DFT results

With DFT (LDA), we obtain for SnV$_4$Ta$_3$ [P4/mmm] an average DOS within approximately ±0.4 eV of the Fermi level of 1.195 states/eV per atom.